{"compound": "monoclinic Zn3Te2S", "space_group": "P21, No. 4", "method": "r2SCANh, of the electrons alone, at long wavelengths", "Δn": 0.034, "index of refraction": 2.582}